{"formula": "cubic Mg6CoO8", "sg": "Fm-3m", "xc": "r2SCAN+U", "minimum Co–O interatomic distance [angstrom]": 1.90, "minimum Mg–O interatomic distance [angstrom]": 2.08}
{"formula": "orthorhombic CsSmZnTe3", "sg": "Cmcm", "xc": "r2SCAN+rVV10", "minimum Zn–Te interatomic distance [angstrom]": 2.64, "minimum Sm–Te interatomic distance [angstrom]": 3.10, "minimum Cs–Te interatomic distance [angstrom]": 3.80}
{"formula": "hemimorphite (Zn4Si2O7(OH)2·H2O)", "xc": "r2SCAN meta-GGA", "minimum H–O interatomic distance [angstrom]": 0.97, "minimum Si–O interatomic distance [angstrom]": 1.62, "minimum Zn–O interatomic distance [angstrom]": 1.94}
{"formula": "monoclinic Zn2MoO4(SeO3)", "sg": "P21", "xc": "r2SCAN meta-GGA", "minimum Se–O interatomic distance [angstrom]": 1.72, "minimum Mo–O interatomic distance [angstrom]": 1.75, "minimum Zn–O interatomic distance [angstrom]": 1.95}
{"formula": "WMoS4", "sg": "P-3m1", "xc": "r2SCAN+rVV10", "minimum Mo–S interatomic distance [angstrom]": 2.40, "minimum W–S interatomic distance [angstrom]": 2.41}
{"formula": "orthorhombic TiTa2C3", "sg": "Immm", "xc": "r2SCAN meta-GGA", "minimum Ta–C interatomic distance [angstrom]": 2.20, "minimum Ti–C interatomic distance [angstrom]": 2.20}
{"formula": "tetragonal BiIn2Te4", "sg": "P4/nnc", "xc": "r2SCAN+rVV10", "minimum In–Te interatomic distance [angstrom]": 2.81, "minimum Bi–Te interatomic distance [angstrom]": 3.17}
{"formula": "rhombohedral CdS", "sg": "R3m", "xc": "r2SCAN+rVV10", "minimum Cd–S interatomic distance [angstrom]": 2.53}